DFT results

crystal; symmetry; case; theory; remark; formation energy above that of the most favorable Pt site, at the Co-rich extreme where the formation energy of a native defect falls to zero [eV]; formation energy above that of the most favorable Pt site, at the Si-rich extreme where the formation energy of a native defect falls to zero [eV]; formation energy relative to the most stable Pt site, at the midpoint of the chemical potential range [eV]
cobalt disilicide (CoSi2); Fm-3m, #225; point defect Pt_i; r2SCAN; not checked against measurements; 1.44; 2.38; 1.91